Within r2SCAN, Pd5BiTe [P4/mmm] is found to have a nearest neighbours (Pd–Te) of 2.66 Å, a nearest neighbours (Pd–Bi) of 2.88 Å and a nearest neighbours (Pd–Pd) of 2.88 Å. BaAg2SiSe2S2 [C2] was studied in r²SCAN+rVV10 shifted to the HSE06 gap, where its refractive index at long wavelengths equals 2.47, its electronic permittivity equals 6.10, its refractive index at 589 nm equals 2.64, its birefringence at long wavelengths equals 0.137, its birefringence at 589 nm equals 0.169 and its onset of direct absorption at 1 per μm equals 2.89 eV. Within r2SCAN, Np4LiO12 [P-1, no. 2] is found to have a volume of 15 Å³ per atom. Within r2SCAN, Mg(ClO4)2 [P21/c] is found to have a nearest neighbours (Cl–O) of 1.41 Å and a nearest neighbours (Mg–O) of 2.07 Å.